Crystal; Space group; Case; Method; Remark; ¹¹B Fermi contact term A_iso [MHz]; Axial part b of the boron-11 hyperfine tensor (where A∥ = a + 2b) [MHz]
h-BN; P63/mmc; Be on B's site next to N on B's site, at the measured lattice, charge 0, spin 1/2, about Cs symmetry, nucleus: B with 3 N at 1.43 to 1.48 Å, 2.47 Å from the atom with the most spin; r2SCAN on HSE06 geometries; in a test radical the isotropic part was over 25% off the all-electron value; -3.17; 0.60